First-principles data

According to r2SCAN with HSE06 band edges, lithium incorporated on the calcium sublattice in CaSrNF (space group R3m, rhombohedral) (remark: further charges may be stable) has a unpaired electrons (charge 0) of 1 and a unpaired electrons (charge -1) of 0.00.